First-principles data

Q: What does HSE12 give for Li₃AlGa₂O₆ (space group Cm)?
A: The calculated minimum direct band gap is 3.316 eV.

Q: What does DFT (PBEsol) give for the (010) surface of SrCuInSe₃ (space group P2₁/m) (thickness t = 10.1 Å)?
A: The CBM depth below vacuum is 3.99 eV.

Task: estimate the r2SCAN meta-GGA result for neutral Te_Se in ordered PbSe₀.₅Te₀.₅ (space group P4/nmm) (calculated in a cell of 32 atoms).
Answer: mean radial displacement of the defect's first coordination shell (positive outward) 0.085 Å and maximum host-atom displacement 0.143 Å

Q: What does DFT-LDA give for the (010) surface of W₂Mo (space group Cmcm) (thickness t = 13.3 Å)?
A: The work function is 5.16 eV.

Task: estimate the r2SCAN+SOC result for a neutral Ir vacancy (site 2 of 3) in Ti6WIr5 (space group Cmmm) (36-atom cell).
Answer: density of electronic states g(E) within roughly 0.4 eV on either side of the Fermi level 0.683 states/eV per atom

Q: What does r2SCAN+rVV10 give for Ta₂NbB₄ (space group P1) (remark: doubtful: it includes the strain energy of another functional's geometry)?
A: The mixing enthalpy with respect to Immm Ta₃B₄ and Immm Nb₃B₄ is -4.921 meV atom⁻¹.

Q: What does DFT-LDA give for CsSnF₃ (space group Pnma) (remark: doubtful: this method may have relaxed the cell to another structure than the given one)?
A: The electron effective mass is 1.03 mₑ.

Q: What does HSE06 hybrid DFT give for a neutral P vacancy (site 1 of 4) in Nb8AsP7 (space group P1) (32-atom cell)?
A: The calculated E_LUMO − E_HOMO is 0.000 eV.

Task: estimate the PBEsol+DMFT result for neutral Vac_V in VTaO₄ (space group I4̄m2) (calculated in a cell of 30 atoms).
Answer: largest long-lived d-shell local moment in the paramagnetic state 1.227 μB and maximum equal-time d-shell moment 1.715 μB

Task: estimate the HSE06 hybrid DFT result for the (010) surface of AuSnSbTe₃ (space group P2₁/m) (thickness t = 8.6 Å).
Answer: CBM depth below vacuum 3.98 eV

Q: What does r2SCAN meta-GGA give for Fe_Ti in TiO₂-II (space group Pbcn) (on 1 of 8 sublattice sites)?
A: The net μ_spin per cell is 4 μB and the maximum spin magnetic moment on a single atom is 3.211 μB.

Q: What does r2SCAN meta-GGA give for neutral Ga_Cu in CuGa₂Te₄ (space group P4̄2m) (calculated in a cell of 28 atoms)?
A: The density of electronic states g(E) within roughly 0.4 eV on either side of the Fermi level is 0.348 states/eV per atom.